Computed values

A surface Si atom (bonded to 3 O, and to C of the adsorbate; 1.2 Å below the adsorbate-free surface's top heavy atom) beside reacted 3-hexyne (inserted into a surface Si-O bond) on amorphous SiO2 after drying, with 1.4 free OH/nm² and exposed, strained Si centers (adsorption density 0.69 nm⁻²) was studied in r²SCAN+rVV10 (remark: one small patch, and a learned potential made the glass; the surface is metastable, as it has a lower form; other products may be lower), where its shortest bond length Si-O equals 1.64 Å, its longest bond length Si-O equals 1.67 Å and its bond length Si-C (to the adsorbate) equals 1.82 Å.